DFT results

PET-MAD-S 1.6 (machine-learned potential) predicts that SrCd2Bi2 (space group P-3m1) has a bulk modulus B0 of 36 GPa.